First-principles data

We ran ωB97M-V//ωB97X-D3(BJ) on formation of rearranged Co(SiH3)(CO)⁺ from Co(SiH3)(CO)2 by electron impact in the gas phase (other products: CO + 2e⁻) (remark: not checked against measurements; a ground state's spin is unsure; spin-contaminated) and found that its thermochemical threshold energy at 0 K is 8.29 eV.
When the gas-phase dissociative electron attachment e⁻ + Te(OiPr)2 → Te(OiPr)⁻ + OiPr is calculated with CCSD(T)//ωB97X-D3(BJ) (remark: not checked against measurements), the thermochemical threshold energy at 0 K is 0.69 eV.
When the gas-phase dissociative ionization e⁻ + FeCp(NH2) → Fe(NH2) + Cp⁺ + 2 e⁻ is calculated with CCSD(T)//ωB97X-D3(BJ) (remark: not checked against measurements; a ground state's spin is unsure), the thermochemical threshold energy at 0 K is 12.31 eV.
We ran ωB97M-V//ωB97X-D3(BJ) on the gas-phase dissociative electron attachment e⁻ + Si(OMe)3(dmp) → Si(OMe)2(dmp)⁻ (rearranged) + OCH3 (dmp: 3-dimethylaminopropyl) (remark: not checked against measurements) and found that its thermochemical threshold energy at 0 K is 3.98 eV.
When the gas-phase dissociative ionization e⁻ + GeCl3(hfac) → GeCl2(hfac) + Cl⁺ + 2 e⁻ (hfac: hexafluoroacetylacetonato) is calculated with r²SCAN-D4//ωB97X-D3(BJ) (remark: not checked against measurements), the thermochemical threshold energy at 0 K is 15.82 eV.
When the gas-phase dissociative ionization e⁻ + CoF(iPr-amd) → Co(iPr-amd) + F⁺ + 2 e⁻ (iPr-amd: N,N'-diisopropylacetamidinato) is calculated with ωB97M-V//ωB97X-D3(BJ) (remark: not checked against measurements), the thermochemical threshold energy at 0 K is 23.06 eV.
We ran CCSD(T)//ωB97X-D3(BJ) on the gas-phase dissociative electron attachment e⁻ + Nb(O)HEt2 → NbHEt2 + O⁻ (remark: not checked against measurements; some of this molecule's thresholds have a large triples correction) and found that its thermochemical threshold energy at 0 K is 6.55 eV.
We ran r²SCAN-D4//ωB97X-D3(BJ) on the gas-phase dissociative electron attachment e⁻ + AlMe3(PH3) → AlMe2(PH3)⁻ (as loosely held pieces) + CH3 (remark: not checked against measurements; another form is lower in this method) and found that its thermochemical threshold energy at 0 K is 2.83 eV.
When electron-impact ion-pair formation from gas-phase Cr(CO)5(OH2) producing Cr(CO)5⁻ and H2O⁺ is calculated with PBE0-D3(BJ)//ωB97X-D3(BJ) (remark: not checked against measurements), the thermochemical threshold energy at 0 K is 10.92 eV.
When the gas-phase dissociative electron attachment e⁻ + SbH2(OSiMe3) → SbH(OSiMe3) + H⁻ is calculated with B2GP-PLYP-D3(BJ)//ωB97X-D3(BJ) (remark: not checked against measurements), the thermochemical threshold energy at 0 K is 2.11 eV.
When the gas-phase ion-pair formation e⁻ + Al(CH2tBu)Cl2 → Al(CH2tBu)Cl⁺ + Cl⁻ + e⁻ is calculated with CCSD(T)//ωB97X-D3(BJ) (remark: not checked against measurements), the thermochemical threshold energy at 0 K is 7.99 eV.
When the gas-phase dissociative electron attachment e⁻ + B(iPr)3 → B(iPr)2⁻ + iPr is calculated with B2GP-PLYP-D3(BJ)//ωB97X-D3(BJ) (remark: not checked against measurements), the thermochemical threshold energy at 0 K is 3.86 eV.
We ran CCSD(T)//ωB97X-D3(BJ) on the gas-phase dissociative ionization e⁻ + SbMe2(NEt2) → SbMe2⁺ + NEt2 + 2 e⁻ (remark: not checked against measurements) and found that its thermochemical threshold energy at 0 K is 9.76 eV.
When the gas-phase dissociative electron attachment e⁻ + PMe2(NiPr2) → PMe(NiPr2)⁻ + CH3 is calculated with PBE0-D3(BJ)//ωB97X-D3(BJ) (remark: not checked against measurements), the thermochemical threshold energy at 0 K is 2.39 eV.
We ran CCSD(T)//ωB97X-D3(BJ) on the formation of the loosely bound complex NbF4(NH3)⁻ and a free F atom by DEA to NbF5(NH3) in the gas phase (remark: not checked against measurements) and found that its thermochemical threshold energy at 0 K is 4.59 eV.
When the gas-phase dissociative ionization e⁻ + GaMe3(NCMe) → GaMe3⁺ + MeCN + 2 e⁻ (NCMe: acetonitrile) is calculated with CCSD(T)//ωB97X-D3(BJ) (remark: not checked against measurements), the thermochemical threshold energy at 0 K is 9.13 eV.
When the gas-phase dissociative electron attachment e⁻ + ZrH(vinyl)3 → Zr(vinyl)3⁻ (rearranged) + H is calculated with CCSD(T)//ωB97X-D3(BJ) (remark: not checked against measurements; a ground state's spin is unsure), the thermochemical threshold energy at 0 K is 2.45 eV.
When the gas-phase dissociative electron attachment e⁻ + NbCl5(C2H4) → NbCl5⁻ + C2H4 is calculated with ωB97M-V//ωB97X-D3(BJ) (remark: not checked against measurements), the thermochemical threshold energy at 0 K is -3.16 eV.
When the gas-phase ion-pair formation e⁻ + AlF3(thf) → AlF2(thf)⁺ + F⁻ + e⁻ (thf: tetrahydrofuran) is calculated with CCSD(T)//ωB97X-D3(BJ) (remark: not checked against measurements), the thermochemical threshold energy at 0 K is 9.60 eV.
When the gas-phase dissociative ionization e⁻ + NiCl2(NHMe2) → NiCl2 + HNMe2⁺ + 2 e⁻ is calculated with CCSD(T)//ωB97X-D3(BJ) (remark: not checked against measurements), the thermochemical threshold energy at 0 K is 9.86 eV.
We ran B2GP-PLYP-D3(BJ)//ωB97X-D3(BJ) on the gas-phase dissociative ionization e⁻ + SbCl3(NHMe2) → SbCl2(NHMe2) + Cl⁺ + 2 e⁻ (remark: not checked against measurements) and found that its thermochemical threshold energy at 0 K is 16.36 eV.
We ran B2GP-PLYP-D3(BJ)//ωB97X-D3(BJ) on the gas-phase dissociative ionization e⁻ + Zr(NHtBu)(OMe)3 → Zr(NHtBu)(OMe)2 + OCH3⁺ (rearranged) + 2 e⁻ (remark: not checked against measurements) and found that its thermochemical threshold energy at 0 K is 12.11 eV.
When the gas-phase dissociative ionization e⁻ + PtCl2(cod) → PtCl2⁺ + cod + 2 e⁻ (cod: 1,5-cyclooctadiene) is calculated with r²SCAN-D4//ωB97X-D3(BJ) (remark: not checked against measurements), the thermochemical threshold energy at 0 K is 13.82 eV.
When the gas-phase dissociative electron attachment e⁻ + YCl3(NCMe) → YCl2(NCMe)⁻ (rearranged) + Cl (NCMe: acetonitrile) is calculated with CCSD(T)//ωB97X-D3(BJ) (remark: not checked against measurements), the thermochemical threshold energy at 0 K is 1.67 eV.